Computed values

r²SCAN gives the (010) surface of GdO2 (space group C2/m) (7.8 Å film) a net moment of 2.3 μB/atom. r2SCAN+D4 predicts that the Ag_{Mg} defect in inverse spinel MgIn2O4 (space group No. 74) (substituted fraction x = 1/4) (remark: doubtful: it includes the strain energy of another functional's geometry) has a substitution energy of 6.6 eV.